Calculations on AsH3 adsorbed on TiN(111), with a full layer of O in the places of the next N (coverage 1.08 per nm², intact) with vdW-DF2 (remark: not checked against measurements; an idealized termination) yield an adsorption energy (negative if bound) of -0.23 eV. Calculations on bis(ethylcyclopentadienyl)ruthenium adsorbed on a full inhibitor layer of acetylacetone (enol) (bound by Hacac + OH* → C5H7O2* + H2O; 3.6 per nm²) on amorphous Al2O3 with 7.2 OH/nm² (lateral cell area 1.11 nm², under 10 Pa of gas) with transition-state theory on r2SCAN+rVV10 (remark: not checked against measurements; crowded by its periodic images; one patch of a glass that a learned potential made; the slab has a lower form; with estimated vibrations) yield a log10 of the equilibrium fractional coverage by the intact molecule, ignoring reactions (250 °C) of -8.3.